Calculated properties

When a substitutional lead impurity at the palladium site in PdTe5 (space group P2/m, no. 10) (substituted fraction x = 1/4) is calculated with GGA-PBEsol, the near-Fermi-level density of states (DOS, window half-width ≈ 0.4 eV) is 0.499 states/eV per atom.